Simulation summary

TiGeO₄ in P2₁/c, No. 14 by HSE06 hybrid DFT → theoretical band gap 3.22 eV
CsLiMo₃O₁₀ in Pnma, No. 62 by HSE06 hybrid DFT → theoretical band gap 4.17 eV